Computed values

clean Cu(111), bis(diethylamino)silane adsorbed on a full inhibitor layer of aniline (bound by aniline → C6H6N* + ½ H2; 5.4 per nm²), 1.48 nm² surface unit cell by transition-state theory on optB88-vdW//r2SCAN+rVV10 (remark: not checked against measurements; with estimated vibrations) → log10 of the rate constant for non-dissociative desorption in s⁻¹ at 150 °C 11.1, log10 of the rate constant for non-dissociative desorption in s⁻¹ at 250 °C 12.6
β-Si3N4(0001) with 6.0 Cl and 6.0 NH per nm², bis(ethylcyclopentadienyl)ruthenium adsorbed, 1.50 nm² cell by transition-state theory on rev-vdW-DF2//r2SCAN+rVV10 (remark: not checked against measurements) → log10 of the rate constant for non-dissociative desorption in s⁻¹ at 150 °C 12.1
amorphous MoO<sub>3</sub>, OH coverage 4.1 nm⁻² (native MoOx model), tricarbonyl(trimethylenemethane)ruthenium adsorbed on a full inhibitor layer of bis(dimethylamino)dimethylsilane (bound by SiMe2(NMe2)2 + H* → SiC4H12N* + C2H7N; 2.0 per nm²), 1.46 nm² surface unit cell by transition-state theory on HSE06-D3(BJ)//r2SCAN+rVV10 (remark: not checked against measurements; one patch of a glass that a learned potential made; with estimated vibrations) → log10 of the rate constant for non-dissociative desorption in s⁻¹ at 150 °C 12.4
TiN (100), bare, (1,3-cyclohexadiene)(p-cymene)ruthenium adsorbed on a full inhibitor layer of butanethiol (bound by BuSH → C4H9S* + ½ H2; 5.6 per nm²), less one molecule per cell,, 1.78 nm² surface unit cell by transition-state theory on r2SCAN+rVV10 (remark: not checked against measurements; the reference layer relaxed to a lower form; with estimated vibrations) → log10 of the rate constant for non-dissociative desorption in s⁻¹ at 150 °C 12.1
a-Ta<sub>2</sub>O<sub>5</sub> (4.7 OH/nm²) bearing O-MoH(C<sub>5</sub>H<sub>5</sub>)<sub>2</sub>* formed by O-H* + Cp2MoH2 → O-MoH(C<sub>5</sub>H<sub>5</sub>)<sub>2</sub>* + H<sub>2</sub>, H2 adsorbed, 1.27 nm² surface unit cell by transition-state theory on rev-vdW-DF2//r2SCAN+rVV10 (remark: not checked against measurements; one patch of a glass that a learned potential made; the precursor's own reaction is doubtful; the slab has a lower form) → log10 of the rate constant for non-dissociative desorption in s⁻¹ at 450 °C 13.1
Mo(110) with a (2×1) overlayer of 0.5 ML O in threefold hollow sites, tricarbonyl(trimethylenemethane)ruthenium adsorbed on a full inhibitor layer of (dimethylamino)trimethylsilane (bound by SiMe3(NMe2) → SiC3H9* + C2H6N*; 1.1 per nm²), 1.82 nm² surface unit cell by transition-state theory on rev-vdW-DF2//r2SCAN+rVV10 (remark: not checked against measurements; with estimated vibrations) → log10 of the rate constant for non-dissociative desorption in s⁻¹ at 150 °C 12.3
a-SiO<sub>2</sub> slab with 4.1 surface OH per nm², (1,3-cyclohexadiene)(methylcyclopentadienyl)iridium adsorbed on a full inhibitor layer of (dimethylamino)trimethylsilane (bound by SiMe3(NMe2) + H* → SiC3H9* + C2H7N; 2.8 per nm²), 1.45 nm² surface unit cell by transition-state theory on HSE06-D3(BJ)//r2SCAN+rVV10 (remark: not checked against measurements; one patch of a glass that a learned potential made; the slab has a lower form; with estimated vibrations) → log10 of the rate constant for non-dissociative desorption in s⁻¹ at 150 °C 11.5, log10 of the rate constant for non-dissociative desorption in s⁻¹ at 250 °C 12.8
clean Ru(0001), HfCl4 adsorbed on a full inhibitor layer of CF3C2H4SH (bound by CF3C2H4SH → C3H4SF3* + ½ H2; 5.7 per nm²), less one molecule per cell,, 1.57 nm² surface unit cell by transition-state theory on optB88-vdW//r2SCAN+rVV10 (remark: not checked against measurements; the reference layer relaxed to a lower form; with estimated vibrations) → log10 of the rate constant for non-dissociative desorption in s⁻¹ at 150 °C 12.0, log10 of the rate constant for non-dissociative desorption in s⁻¹ at 250 °C 12.9
bare W(110), (cyclopentadienyl)trimethoxohafnium adsorbed on a full inhibitor layer of butanethiol (bound by BuSH → C4H9S* + ½ H2; 6.1 per nm²), 1.48 nm² cell by transition-state theory on optB88-vdW//r2SCAN+rVV10 (remark: not checked against measurements; with estimated vibrations) → log10 of the rate constant for non-dissociative desorption in s⁻¹ at 150 °C 12.6
amorphous Al<sub>2</sub>O<sub>3</sub> (7.2 OH per nm²) that has undergone O-H* + MoOF<sub>4</sub> → O-MoOF<sub>3</sub>* + HF, H2 adsorbed, 1.11 nm² surface unit cell by transition-state theory on optB88-vdW//r2SCAN+rVV10 (remark: not checked against measurements; one patch of a glass that a learned potential made; the slab has a lower form) → log10 of the rate constant for non-dissociative desorption in s⁻¹ at 350 °C 13.1, log10 of the rate constant for non-dissociative desorption in s⁻¹ at 450 °C 13.1
H-passivated 4H-SiC(0001) with one H atom per top-layer Si, tricarbonyl(2,3-dimethylbutadiene)ruthenium adsorbed, 0.98 nm² surface unit cell by transition-state theory on HSE06-D3(BJ)//r2SCAN+rVV10 (remark: not checked against measurements; on the hexagonally stacked one of this polytype's two terraces) → log10 of the rate constant for non-dissociative desorption in s⁻¹ at 150 °C 11.9, log10 of the rate constant for non-dissociative desorption in s⁻¹ at 250 °C 13.0